First-principles data

Within harmonic transition-state theory on RPBE//rev-vdW-DF2, the reaction Ru(chd)* → Ru* + chd* on Ru(0001) (chd: 1,3-cyclohexadiene) is found to have a 200 °C forward rate constant, log10(k/s⁻¹) of -0.1, a 300 °C forward rate constant, log10(k/s⁻¹) of 2.0, a 400 °C forward rate constant, log10(k/s⁻¹) of 3.5 and a log10 kb (s⁻¹ per site, unit coverages) at 300 °C of 7.1.
Within harmonic transition-state theory on optB88-vdW//rev-vdW-DF2, the reaction MoO(PhMe)* → MoO* + PhMe* on Mo(110) (remark: the same calculation in rev-vdW-DF2 missed its lab check on barriers; the saddle has no imaginary mode on a rigid slab) is found to have a 200 °C forward rate constant, log10(k/s⁻¹) of 4.0, a 300 °C forward rate constant, log10(k/s⁻¹) of 5.6, a 400 °C forward rate constant, log10(k/s⁻¹) of 6.7 and a log10 kb (s⁻¹ per site, unit coverages) at 300 °C of 7.4.